At the DFT-PBEsol level, Mn$_{3}$Pd$_{2}$Au (Cmmm) shows an average volume per atom of 14.7 Å³ per atom. According to PET-OMAD-S (machine-learned potential), Nb3WO8 (C2/m) has an average volume per atom of 11.5 Å³ per atom.